With DFT-PBEsol, we obtain for a (010)-oriented HfTiC surface in Cmmm (t_film = 11.5 Å) a density of states within about 0.2 eV of the Fermi level of 0.682 states/eV per atom. Calculations on a (100) slab of MoSi2 (thickness ≈ 8 Å, V substituted for the outermost Mo) with DFT-PBEsol yield a density of states within about 0.2 eV of the Fermi level of 0.609 states/eV per atom, a spin polarisation near the Fermi level of 6.69 % and a largest spin moment on one atom of 1.064 μB. Calculations on a (001) slab of Au4Ag (film thickness ~7 Å, {110}-oriented with respect to the parent cubic axes, Ni in place of the outermost Au) with DFT-PBE yield a density of states within about 0.2 eV of the Fermi level of 1.268 states/eV per atom, a spin polarisation near the Fermi level of -59.08 % and a largest spin moment on one atom of 0.460 μB. With r2SCAN+rVV10, we obtain for an atomically thin sheet of TaSnS3Se in Pm (2-layer-thick film) a density of states within about 0.2 eV of the Fermi level of 0.386 states/eV per atom. Calculations on the (100) surface of Ti2Mo2CN in I-4m2 (4.2 Å film) with DFT-PBEsol yield a density of states within about 0.2 eV of the Fermi level of 0.787 states/eV per atom. With rev-vdW-DF2, we obtain for PtNiS2 in R3m a density of states within about 0.2 eV of the Fermi level of 0.589 states/eV per atom and a mean Fermi velocity of 4.784 10⁵ m/s. With DFT-r2SCAN, we obtain for a (100)-oriented Ni2InBi surface in Pmn21 (t_film = 8.1 Å) a density of states within about 0.2 eV of the Fermi level of 0.603 states/eV per atom. Calculations on an atomically thin sheet of Fe2SSe in P4mm (3-layer-thick film) with PBE+D3(BJ) (remark: doubtful) yield a density of states within about 0.2 eV of the Fermi level of 0.617 states/eV per atom. With RPBE, we obtain for a (110)-oriented delta-TiH2 surface (t_film = 9.3 Å) a density of states within about 0.2 eV of the Fermi level of 0.552 states/eV per atom. With DFT-PBE, we obtain for a (010)-oriented TiTaGe2 surface in Amm2 (t_film = 7.5 Å) a density of states within about 0.2 eV of the Fermi level of 0.779 states/eV per atom. Calculations on Ni3Zn2Al in P4/mmm with DFT-PBE yield a density of states within about 0.2 eV of the Fermi level of 0.486 states/eV per atom, a shear modulus (Hill average) of 48.55 GPa, a Young's modulus (Hill average) of 131.6 GPa, an elastic constant C11 of 196.3 GPa, an elastic constant C12 of 115.3 GPa and an elastic constant C13 of 145.7 GPa. Calculations on an atomically thin sheet of YCl in R-3m (1 monolayer) with LDA (VWN)+SOC yield a density of states within about 0.2 eV of the Fermi level of 1.727 states/eV per atom. With DFT-PBE, we obtain for 4H-Au in P63/mmc a density of states within about 0.2 eV of the Fermi level of 0.300 states/eV per atom and a mean Fermi velocity of 12.99 10⁵ m/s. With WC, we obtain for a (001)-oriented WGeSi surface in C2/m (t_film = 18.3 Å) a density of states within about 0.2 eV of the Fermi level of 0.370 states/eV per atom. Calculations on HfNb2 in P-3m1 with DFT-PBE yield a density of states within about 0.2 eV of the Fermi level of 1.493 states/eV per atom. Calculations on a (001)-oriented LaMnSi2 surface in Cmcm (t_film = 4.0 Å) with DFT-r2SCAN yield a density of states within about 0.2 eV of the Fermi level of 0.482 states/eV per atom, a spin polarisation near the Fermi level of -18.09 % and a largest spin moment on one atom of 3.734 μB. With DFT-PBE, we obtain for a (101)-oriented PdSi surface in P4/nmm (t_film = 11.3 Å) (remark: doubtful) a density of states within about 0.2 eV of the Fermi level of 0.377 states/eV per atom. Calculations on a (001)-oriented CrB-type HfNi surface (t_film = 12.0 Å) with DFT-PBEsol yield a density of states within about 0.2 eV of the Fermi level of 0.768 states/eV per atom. With PBE+rVV10L, we obtain for an atomically thin sheet of TiSnS2Se2 in C2/m (1 monolayer) a density of states within about 0.2 eV of the Fermi level of 0.217 states/eV per atom. With DFT-r2SCAN, we obtain for a (001)-oriented fcc Zr surface (t_film = 4.5 Å) a density of states within about 0.2 eV of the Fermi level of 1.347 states/eV per atom. With DFT-PBEsol, we obtain for a (10-10)-oriented CaNi2Si surface in P63/mmc (t_film = 10.3 Å) a density of states within about 0.2 eV of the Fermi level of 0.551 states/eV per atom. With DFT-PBEsol, we obtain for a (001)-oriented MoGe surface in P213 (t_film = 4.9 Å) a density of states within about 0.2 eV of the Fermi level of 0.511 states/eV per atom. With DFT-PBE, we obtain for a (010) slab of HfSnO4 (~10 Å slab cut parallel to {110} of the tetragonal parent structure, with Se occupying the outermost O sites) a density of states within about 0.2 eV of the Fermi level of 0.077 states/eV per atom. With RPBE, we obtain for a (100)-oriented γ-TiCu surface in P4/nmm (t_film = 7.8 Å) a density of states within about 0.2 eV of the Fermi level of 1.031 states/eV per atom. Calculations on a (001)-oriented Pd surface in Fm-3m (t_film = 7.9 Å) with DFT-PBEsol yield a density of states within about 0.2 eV of the Fermi level of 2.108 states/eV per atom. Calculations on a (11-20)-oriented WC-type NbN surface (t_film = 7.4 Å) with rVV10 yield a density of states within about 0.2 eV of the Fermi level of 0.558 states/eV per atom. Calculations on a (111) slab of Sc3Al (thickness ≈ 10 Å, Mg substituted for the outermost Sc) with DFT-PBEsol yield a density of states within about 0.2 eV of the Fermi level of 1.010 states/eV per atom. With DFT-PBE, we obtain for a (010)-oriented WMoGe2Si2 surface in Cmmm (t_film = 16.2 Å) a density of states within about 0.2 eV of the Fermi level of 0.359 states/eV per atom. Calculations on a (110)-oriented RuFe2Ni3 surface in P4/mmm (t_film = 7.1 Å) with DFT-PBE yield a density of states within about 0.2 eV of the Fermi level of 1.098 states/eV per atom, a spin polarisation near the Fermi level of -21.69 % and a largest spin moment on one atom of 2.918 μB. With PBEsol+D3(BJ), we obtain for a (0001)-oriented dhcp Al surface (t_film = 7.1 Å) a density of states within about 0.2 eV of the Fermi level of 0.385 states/eV per atom. Calculations on a (110)-oriented InAl3 surface in Pmmm (t_film = 9.6 Å) with DFT (LDA) (remark: doubtful) yield a density of states within about 0.2 eV of the Fermi level of 0.330 states/eV per atom. Calculations on a (100)-oriented TiNbP2 surface in Imm2 (t_film = 5.0 Å) with rev-vdW-DF2 yield a density of states within about 0.2 eV of the Fermi level of 0.784 states/eV per atom.